Relaxed structures from a DFT study of Ca on Hf's site next to a vacancy of O in HfO2 (P21/c)

They can include metastable forms and reference structures, such as a clean host or a free molecule. Learned potentials proposed many of the starting structures, and made any amorphous part.

A periodic cell (CaHf47O95), relaxed in r2SCAN:
143
Lattice="-4.2421 10.3633 -5.2226 4.2421 10.3633 5.2226 11.0983 -5.1817 -5.2226" pbc="T T T"
Hf 7.765 7.536 -8.893
O 6.106 6.504 -8.023
O 6.563 3.837 -7.817
O 6.669 9.124 -7.721
O 8.557 6.945 -7.081
O 3.35 6.928 -7.005
O 8.46 1.858 -6.908
Hf 5.073 2.805 -6.747
Hf -0.018 7.983 -6.745
Hf 5.121 7.953 -6.738
Hf 7.31 0.215 -6.296
Hf 2.199 5.394 -6.317
Ca 7.256 5.355 -6.344
Hf 2.218 10.575 -6.31
Hf 7.307 10.573 -6.309
O 9.063 -0.829 -6.063
O 3.907 4.323 -6.047
O -1.224 9.439 -5.974
O 3.937 9.503 -6.043
O 9.053 9.535 -6.037
O 10.865 -3.865 -5.359
O 5.728 1.291 -5.346
O 10.902 1.306 -5.33
O 0.62 6.516 -5.331
O 10.82 6.526 -5.302
O 0.63 11.69 -5.334
O 5.733 11.705 -5.348
O 10.848 11.721 -5.324
O 10.983 3.889 -5.25
O 5.645 6.578 -5.246
O 6.145 3.754 -5.081
O 1.122 9.027 -5.119
O 6.266 9.046 -5.111
O -2.147 11.255 -4.451
O 8.043 0.839 -4.393
O 2.913 6.008 -4.401
O 8.117 6.025 -4.351
O 2.937 11.215 -4.403
O 8.053 11.24 -4.417
Hf 9.769 -0.24 -4.127
Hf 4.679 4.964 -4.144
Hf 4.676 10.141 -4.147
Hf 9.767 10.146 -4.127
Hf -0.449 10.158 -4.135
Hf 9.772 15.331 -4.116
Hf 9.799 5.083 -3.972
Hf 6.873 2.37 -3.713
Hf 11.972 2.358 -3.694
Hf 6.877 7.523 -3.714
Hf 1.811 7.558 -3.729
Hf 12.004 7.59 -3.683
Hf 1.766 12.738 -3.702
Hf 6.863 12.741 -3.705
Hf 11.947 12.786 -3.675
O 8.622 3.456 -3.505
O 8.584 -1.721 -3.432
O 3.48 3.453 -3.415
O 3.506 8.621 -3.437
O 8.606 8.637 -3.418
O 3.485 13.809 -3.434
O 8.527 13.843 -3.425
O -1.612 13.856 -3.439
O -1.721 8.808 -3.211
O 5.308 1.255 -2.724
O 10.407 1.265 -2.736
O 0.191 6.432 -2.731
O 5.301 6.425 -2.686
O 0.197 11.613 -2.718
O 5.283 11.614 -2.726
O 10.451 11.592 -2.717
O 5.29 16.799 -2.719
O 10.448 6.467 -2.649
O 5.785 -1.252 -2.498
O 0.694 3.934 -2.506
O 5.806 3.921 -2.491
O 10.928 3.944 -2.496
O 0.714 9.085 -2.526
O 5.793 9.099 -2.502
O 10.916 9.099 -2.48
O 0.706 14.308 -2.496
O 5.778 14.289 -2.503
O 2.517 1.704 -1.816
O 7.614 1.75 -1.79
O 12.711 1.734 -1.83
O 2.488 6.906 -1.804
O 7.612 6.914 -1.789
O 12.746 6.923 -1.782
O 2.484 12.091 -1.785
O 7.598 12.072 -1.809
O 2.498 17.266 -1.801
Hf -0.777 7.821 -1.617
Hf -0.865 2.803 -1.514
Hf 4.24 2.797 -1.534
Hf 9.334 2.807 -1.536
Hf 4.224 7.982 -1.521
Hf 9.319 8.01 -1.5
Hf -0.912 13.185 -1.537
Hf 4.22 13.168 -1.531
Hf 1.324 0.217 -1.091
Hf 1.376 5.353 -1.065
Hf 6.435 5.4 -1.089
Hf 1.3 10.595 -1.098
Hf 6.423 10.577 -1.095
Hf 1.314 15.778 -1.069
Hf 11.574 5.413 -1.042
O 3.077 4.31 -0.804
O 8.179 4.339 -0.844
O 13.276 4.315 -0.804
O 2.993 9.475 -0.808
O 8.142 9.495 -0.797
O 3.038 14.686 -0.807
O 4.865 6.524 -0.101
O 9.969 6.53 -0.092
O 4.844 11.688 -0.121
O 0.255 3.833 0.111
O 5.375 3.842 0.114
O 10.461 3.85 0.102
O 5.332 9.03 0.107
O 10.473 9.035 0.115
O 0.263 14.233 0.137
O 5.352 14.196 0.097
O 0.261 19.398 0.095
O 7.172 6.044 0.817
O 12.273 6.044 0.829
O 2.085 6.057 0.82
O 2.011 11.197 0.818
O 7.17 11.228 0.801
O 2.091 16.462 0.855
Hf 3.817 4.969 1.104
Hf 8.899 4.971 1.083
Hf 3.77 10.151 1.082
Hf 8.898 10.156 1.089
Hf 3.789 15.313 1.06
Hf 6.001 7.558 1.527
Hf 11.112 7.565 1.538
Hf 6.013 12.735 1.519
O 2.564 8.655 1.786
O 7.708 8.653 1.815
O 2.633 13.805 1.785
O 4.425 6.451 2.513
O 4.43 11.625 2.486
O 4.896 9.11 2.708
Hf 3.345 7.996 3.696

A periodic cell (CaHf47O95, charge -1, net moment 1 μB), relaxed in r2SCAN:
143
Lattice="-4.2421 10.3633 -5.2226 4.2421 10.3633 5.2226 11.0983 -5.1817 -5.2226" pbc="T T T"
Hf 7.743 7.561 -8.927
O 6.179 6.433 -7.986
O 6.681 9.096 -7.751
O 6.657 3.911 -7.737
O 8.48 1.739 -7.017
O 3.377 6.896 -7.029
O 8.458 6.914 -6.963
Hf 5.075 2.796 -6.742
Hf -0.022 7.988 -6.744
Hf 5.105 7.99 -6.736
Hf 7.277 5.357 -6.376
Hf 7.314 0.211 -6.307
Hf 2.207 5.399 -6.309
Hf 2.188 10.579 -6.312
Hf 7.289 10.564 -6.302
O 9.042 9.521 -6.051
O 9.054 -0.855 -6.036
O 3.912 4.301 -6.034
O 9.024 4.339 -5.997
O -1.197 9.504 -6.034
O 3.848 9.457 -6.031
O 10.857 -3.846 -5.351
O 5.768 6.431 -5.405
O 5.732 1.33 -5.332
O 10.854 1.337 -5.332
O 0.624 6.513 -5.333
O 10.837 6.51 -5.325
O 0.609 11.698 -5.334
O 5.727 11.734 -5.333
O 10.87 11.712 -5.337
O 6.147 9.121 -5.217
O 6.248 3.835 -5.119
O 1.098 9.025 -5.104
O 8.065 0.878 -4.411
O 2.936 6.045 -4.41
O -2.188 11.217 -4.395
O 2.925 11.237 -4.417
O 8.035 11.209 -4.4
Hf 9.766 15.325 -4.152
Hf 9.777 -0.222 -4.136
Hf 9.841 4.928 -4.132
Hf 4.685 4.99 -4.121
Hf 4.652 10.138 -4.14
Hf 9.782 10.141 -4.128
Hf -0.456 10.152 -4.131
Hf 6.869 2.371 -3.699
Hf 12.001 2.351 -3.683
Hf 1.757 7.554 -3.696
Ca 6.882 7.589 -3.724
Hf 11.983 7.569 -3.689
Hf 1.758 12.74 -3.699
Hf 6.867 12.737 -3.71
Hf 11.987 12.728 -3.704
O 8.597 -1.72 -3.418
O 3.493 3.46 -3.423
O 8.57 3.522 -3.41
O -1.641 8.645 -3.412
O 3.46 8.632 -3.43
O 8.782 8.606 -3.424
O -1.622 13.794 -3.42
O 3.475 13.824 -3.408
O 8.599 13.814 -3.43
O 10.413 1.246 -2.721
O 5.297 1.252 -2.728
O 0.167 6.441 -2.722
O 10.429 6.407 -2.726
O 0.185 11.623 -2.718
O 10.416 11.616 -2.719
O 5.292 11.659 -2.738
O 5.298 16.809 -2.719
O 5.191 6.367 -2.638
O 5.783 -1.257 -2.5
O 0.69 3.934 -2.503
O 5.819 3.899 -2.501
O 10.918 3.906 -2.497
O 0.667 9.115 -2.492
O 11.011 9.11 -2.475
O 5.703 9.184 -2.469
O 0.679 14.29 -2.495
O 5.796 14.302 -2.504
O 2.498 1.735 -1.792
O 7.625 1.707 -1.817
O 12.722 1.74 -1.787
O 2.464 6.93 -1.782
O 12.735 6.909 -1.797
O 2.497 12.097 -1.792
O 7.604 12.087 -1.802
O 2.491 17.283 -1.782
O 7.695 6.806 -1.744
Hf -0.884 2.806 -1.532
Hf 4.227 2.816 -1.526
Hf 9.327 2.818 -1.514
Hf -0.897 7.991 -1.521
Hf 4.237 7.975 -1.538
Hf 9.315 7.981 -1.543
Hf -0.902 13.171 -1.51
Hf 4.229 13.175 -1.528
Hf 1.326 0.218 -1.091
Hf 1.326 5.402 -1.088
Hf 6.432 5.416 -1.095
Hf 11.55 5.403 -1.083
Hf 1.339 10.586 -1.087
Hf 6.416 10.579 -1.098
Hf 1.326 15.76 -1.088
O 3.049 4.323 -0.81
O 8.141 4.271 -0.771
O 13.28 4.323 -0.822
O 3.039 9.5 -0.808
O 8.145 9.492 -0.82
O 3.055 14.692 -0.815
O 4.861 6.523 -0.073
O 10 6.512 -0.099
O 4.86 11.697 -0.116
O 0.255 3.839 0.105
O 5.348 3.838 0.117
O 10.484 3.861 0.11
O 0.248 9.017 0.118
O 5.357 9.026 0.124
O 10.471 9.035 0.119
O 0.258 14.208 0.103
O 5.363 14.205 0.109
O 0.249 19.394 0.112
O 2.057 6.019 0.83
O 7.163 6.033 0.842
O 12.304 6.055 0.807
O 2.053 11.22 0.82
O 7.173 11.226 0.817
O 2.064 16.399 0.824
Hf 3.794 4.958 1.094
Hf 8.894 4.968 1.089
Hf 3.784 10.143 1.082
Hf 8.893 10.139 1.082
Hf 3.793 15.326 1.086
Hf 5.995 7.552 1.529
Hf 11.114 7.557 1.525
Hf 6.016 12.74 1.521
O 2.618 8.624 1.793
O 7.721 8.633 1.8
O 2.634 13.799 1.784
O 4.424 6.433 2.511
O 4.439 11.62 2.491
O 4.919 9.11 2.728
Hf 3.353 7.986 3.701

A periodic cell (CaHf47O95, charge -2), relaxed in r2SCAN:
143
Lattice="-4.2421 10.3633 -5.2226 4.2421 10.3633 5.2226 11.0983 -5.1817 -5.2226" pbc="T T T"
Hf 7.754 7.551 -8.892
O 6.106 6.498 -8.032
O 6.568 3.826 -7.831
O 6.664 9.129 -7.725
O 8.511 7.036 -7.057
O 8.449 1.796 -6.958
O 3.356 6.916 -7.015
Hf 5.08 2.813 -6.752
Hf 5.135 7.935 -6.739
Hf -0.021 7.992 -6.739
Hf 7.309 0.216 -6.312
Ca 7.393 5.288 -6.331
Hf 2.19 5.403 -6.308
Hf 2.211 10.573 -6.302
Hf 7.31 10.58 -6.31
O 9.065 9.555 -6.05
O 9.043 -0.853 -6.047
O 3.891 4.323 -6.047
O -1.2 9.482 -6.007
O 3.929 9.484 -6.034
O 10.864 -3.856 -5.362
O 5.725 1.285 -5.352
O 10.844 1.343 -5.327
O 0.608 6.522 -5.34
O 10.873 6.545 -5.327
O 5.647 6.563 -5.256
O 0.629 11.699 -5.337
O 5.729 11.698 -5.339
O 10.853 11.719 -5.325
O 6.122 3.746 -5.08
O 1.11 9.026 -5.092
O 6.264 9.038 -5.118
O 8.03 0.836 -4.396
O 2.906 6.028 -4.4
O -2.172 11.229 -4.414
O 2.936 11.213 -4.401
O 8.043 11.233 -4.404
O 8.093 6.035 -4.295
Hf 4.678 4.977 -4.157
Hf 9.768 -0.224 -4.127
Hf 9.752 4.947 -4.132
Hf -0.463 10.148 -4.11
Hf 4.666 10.123 -4.143
Hf 9.769 10.143 -4.131
Hf 9.772 15.332 -4.122
Hf 6.86 2.363 -3.716
Hf 11.987 2.374 -3.693
Hf 1.751 7.54 -3.685
Hf 6.882 7.508 -3.723
Hf 11.984 7.558 -3.695
Hf 1.76 12.738 -3.704
Hf 6.857 12.736 -3.701
Hf 11.962 12.76 -3.681
O -1.599 13.842 -3.468
O 8.582 -1.718 -3.427
O 8.608 3.418 -3.449
O 3.481 3.452 -3.422
O 3.481 8.626 -3.422
O 8.603 8.639 -3.427
O 3.489 13.805 -3.438
O 8.518 13.851 -3.424
O -1.669 8.686 -3.338
O 5.3 1.253 -2.729
O 10.412 1.259 -2.72
O 0.221 6.399 -2.735
O 5.299 6.425 -2.69
O 10.446 6.456 -2.702
O 0.201 11.63 -2.73
O 5.284 11.612 -2.726
O 10.414 11.587 -2.721
O 5.292 16.802 -2.725
O 5.787 -1.253 -2.491
O 0.691 3.906 -2.49
O 5.804 3.926 -2.492
O 10.917 3.915 -2.484
O 0.669 9.106 -2.48
O 5.791 9.107 -2.505
O 10.919 9.102 -2.493
O 0.707 14.309 -2.508
O 5.774 14.292 -2.496
O 2.511 1.721 -1.8
O 7.605 1.732 -1.783
O 12.727 1.74 -1.792
O 2.499 6.92 -1.783
O 7.592 6.938 -1.762
O 12.747 6.903 -1.793
O 2.492 12.098 -1.794
O 7.595 12.084 -1.802
O 2.494 17.278 -1.791
Hf -0.88 2.805 -1.517
Hf 4.226 2.818 -1.53
Hf 9.334 2.806 -1.527
Hf 4.226 7.993 -1.526
Hf 9.334 7.982 -1.529
Hf -0.904 13.18 -1.54
Hf 4.216 13.169 -1.524
Hf -0.925 8.063 -1.446
Hf 1.325 0.219 -1.088
Hf 1.315 5.404 -1.088
Hf 6.435 5.404 -1.09
Hf 11.551 5.403 -1.089
Hf 1.305 10.587 -1.079
Hf 6.435 10.574 -1.096
Hf 1.319 15.766 -1.073
O 3.059 4.338 -0.831
O 8.164 4.329 -0.827
O 13.276 4.321 -0.814
O 3.051 9.513 -0.818
O 8.161 9.501 -0.815
O 3.049 14.691 -0.82
O 4.869 6.529 -0.102
O 9.963 6.51 -0.111
O 4.869 11.699 -0.118
O 5.363 3.849 0.107
O 10.456 3.844 0.109
O 0.243 3.853 0.114
O 0.281 9.019 0.129
O 5.361 9.029 0.11
O 10.47 9.013 0.111
O 0.258 14.233 0.128
O 5.351 14.206 0.114
O 0.262 19.401 0.088
O 7.166 6.032 0.829
O 12.268 6.043 0.808
O 2.067 6.053 0.812
O 2.07 11.227 0.819
O 7.174 11.218 0.813
O 2.069 16.416 0.837
Hf 3.797 4.977 1.083
Hf 8.899 4.968 1.087
Hf 3.787 10.149 1.082
Hf 8.904 10.145 1.081
Hf 3.787 15.328 1.096
Hf 6.001 7.557 1.529
Hf 11.123 7.556 1.53
Hf 6.012 12.741 1.523
O 2.623 8.636 1.798
O 7.723 8.635 1.801
O 2.622 13.812 1.799
O 4.428 6.447 2.508
O 4.44 11.617 2.489
O 4.932 9.111 2.715
Hf 3.354 7.999 3.702
